Compound & Symmetry & Case & Functional & Remark & Result \\
\hline
Sc$_5$TiAs$_6$ & C2/m & (010) facet, 5.7 Å film & DFT-r2SCAN & - & mean distance to the nearest neighbour 2.658 Å; distance between the film's outermost nuclei 3.972 Å; shortest distance between two atoms 2.605 Å \\
GdCuO$_2$ & R$\bar{3}$m & (11$\bar{2}$0) facet, 3.6 Å film & DFT-PBEsol & - & mean distance to the nearest neighbour 1.866 Å; distance between the film's outermost nuclei 1.822 Å; shortest distance between two atoms 1.777 Å \\
MnNi$_3$ & I4/mmm & (100) facet, 5.2 Å film & DFT-PBEsol & not the ground state & mean distance to the nearest neighbour 2.431 Å; distance between the film's outermost nuclei 3.658 Å; shortest distance between two atoms 2.390 Å \\
ZrMo2SiC4 & P3m1 & (11-20) surface, 3.4 Å film & DFT-r2SCAN & - & mean distance to the nearest neighbour 1.905 Å; distance between the film's outermost nuclei 2.041 Å; shortest distance between two atoms 1.804 Å \\
Ir$_8$Ni & I4/mmm & (100) facet, 8.1 Å film & DFT-r2SCAN & - & mean distance to the nearest neighbour 2.581 Å; distance between the film's outermost nuclei 6.582 Å; shortest distance between two atoms 2.553 Å \\
Co₂NdAs₂ (101) & No. 139 & 3.7 Å thick & DFT-PBEsol & - & mean distance to the nearest neighbour 2.377 Å; distance between the film's outermost nuclei 2.797 Å; shortest distance between two atoms 2.268 Å \\
BaPdGe & P2$_1$3 & (110) facet, 14.3 Å film & DFT-r2SCAN & - & mean distance to the nearest neighbour 2.667 Å; distance between the film's outermost nuclei 13.72 Å; shortest distance between two atoms 2.401 Å \\
Hf$_3$S$_3$Se$_2$Te & R3 & free-standing 2D crystal, 1 layer & HSE06+D3 & - & mean distance to the nearest neighbour 2.601 Å; height between the outermost atoms 3.246 Å; lattice constant a 6.435 Å \\